Relaxed structures from a DFT study of the reaction Al(C2H5)3* → Al(C2H5)2* + C2H5* on Al/Sc-terminated Al3Sc(111) precovered with 5.2 C2H5 per nm²

They can include metastable forms and reference structures, such as a clean host or a free molecule. Learned potentials proposed many of the starting structures, and made any amorphous part.

A slab (Al48C12H30Sc16), relaxed in rev-vdW-DF2 with the first 32 atoms held:
106
Lattice="11.5808 0 0 -5.7904 10.0292 0 0 0 27.5" pbc="T T F"
Sc 0 0 6
Al 2.895 0 6
Sc 5.79 0 6
Al 8.686 0 6
Al -1.448 2.507 6
Al 1.448 2.507 6
Al 4.343 2.507 6
Al 7.238 2.507 6
Sc -2.895 5.015 6
Al 0 5.015 6
Sc 2.895 5.015 6
Al 5.79 5.015 6
Al -4.343 7.522 6
Al -1.448 7.522 6
Al 1.448 7.522 6
Al 4.343 7.522 6
Al 1.448 0.836 8.364
Al 4.343 0.836 8.364
Al 7.238 0.836 8.364
Al 10.133 0.836 8.364
Sc 0 3.343 8.364
Al 2.895 3.343 8.364
Sc 5.79 3.343 8.364
Al 8.686 3.343 8.364
Al -1.448 5.85 8.364
Al 1.448 5.85 8.364
Al 4.343 5.85 8.364
Al 7.238 5.85 8.364
Sc -2.895 8.358 8.364
Al 0 8.358 8.364
Sc 2.895 8.358 8.364
Al 5.79 8.358 8.364
Al 5.761 1.625 10.646
Al -0.017 1.597 10.717
Sc 2.899 1.673 10.74
Al 7.252 4.235 10.714
Al -2.835 6.643 10.714
Al 2.926 6.636 10.749
Sc 0.041 6.672 10.726
Al -4.329 9.2 10.704
Al 1.467 9.185 10.736
Sc 8.66 1.684 10.778
Al -1.409 4.128 10.824
Al 1.44 4.155 10.783
Al 4.368 4.16 10.836
Sc 5.796 6.713 10.792
Al -1.501 9.152 10.766
Al 4.288 9.158 10.821
Al 6.96 2.609 12.832
Al -4.122 7.595 12.897
Sc 5.776 0.009 13.027
Al 1.281 2.399 12.999
Al 1.555 7.607 13.007
Sc 2.889 4.958 13.209
Sc 8.702 4.957 13.183
Al 0.05 5.089 13.229
Al -1.426 7.511 13.186
Sc 5.72 9.912 13.158
Al -2.887 10.005 13.221
Al 8.521 0.14 13.28
Al 4.282 2.474 13.294
Al 10.14 2.453 13.269
Al 5.859 5.156 13.358
Al 4.279 7.502 13.366
H 6.187 0.605 15.021
C 7.307 0.49 15.053
C 9.534 3.353 15.066
C 0.953 5.211 15.136
C 6.994 5.524 15.142
H 8.098 5.708 15.131
C 5.086 8.619 15.09
H 6.196 8.747 15.135
C 3.812 3.243 15.174
H 8.449 3.272 15.231
H -1.799 4.436 15.167
H 2.012 5.57 15.184
H 4.649 9.648 15.153
H 7.609 1.511 15.339
H 3.556 4.317 15.328
H 6.645 6.554 15.316
H 4.847 3.208 15.544
H 0.974 4.193 15.552
H 1.931 2.216 15.716
H 0.061 7.143 15.714
H 1.725 8.527 15.942
C 2.951 2.373 16.101
H -0.261 2.613 16.126
C 0.203 6.128 16.117
H 3.395 1.371 16.211
C -1.354 2.646 16.243
H 6.806 3.61 16.241
C 1.812 9.585 16.23
H 9.885 1.603 16.326
H -0.8 5.736 16.347
H 3.6 7.575 16.323
C 6.689 4.694 16.4
C 4.658 7.87 16.358
H 5.239 6.953 16.502
H 2.826 9.746 16.618
H 5.654 4.854 16.735
H 2.863 2.815 17.109
H 0.746 6.219 17.075
H 1.113 9.757 17.068
H -1.577 3.144 17.204
H 7.352 4.971 17.237
H 4.803 8.491 17.26
